Computed values

Q: What does DD-PBE0 on HSE06 geometries give for Fe on Ga's site next to Mg on Ga's site in wurtzite GaN (space group P63mc) (charge 0, spin 2, about Cs symmetry, nucleus: Ga with 4 N at 1.93 to 1.96 Å, 3.2 Å from the atom with the most spin, mean of 2 alike) (remark: the isotropic part lacks core polarization)?
A: The A_iso(⁶⁹Ga) is 17.5 MHz and the b(⁶⁹Ga) (axial hf term, A∥ = a + 2b) is 2.21 MHz.